DFT results

MgZnSi₂P₄ (I4̄, #82) | WC | hole mass (harmonic mean over directions): 0.304 m_e | energy of mixing from MgSiP2 and ZnSiP2 in the I-42d structure: 17.44 meV/atom
MgCdSn₂P₄ (I4̄, #82) | r2SCAN+D3(BJ)-ATM | hole mass (harmonic mean over directions): 0.274 m_e
Cd₂Zn₂SeTe₃ (Pmm2, #25) | TASK | hole mass (harmonic mean over directions): 0.292 m_e
AgBa₂ReO₆ (Fm3̄m, #225) | DFT (r2SCAN) (remark: doubtful) | hole mass (harmonic mean over directions): 0.655 m_e
CsOsF6 (R-3m) | r2SCAN+rVV10 (remark: doubtful) | hole mass (harmonic mean over directions): 8.060 m_e
BSeF (P3m1, #156) | r2SCAN+rVV10 (remark: doubtful) | hole mass (harmonic mean over directions): 0.329 m_e
ScInN₂ (Pmmn, #59) | DFT-PBEsol | hole mass (harmonic mean over directions): 0.573 m_e | shear modulus (Hill average): 114.3 GPa | Young's modulus (Hill average): 286.6 GPa | Poisson's ratio (Hill average): 0.254 | longitudinal speed of sound in a polycrystal: 7.257 km/s
InPO₄ (F4̄3m, #216) | DFT-PBEsol (remark: doubtful) | hole mass (harmonic mean over directions): 4.000 m_e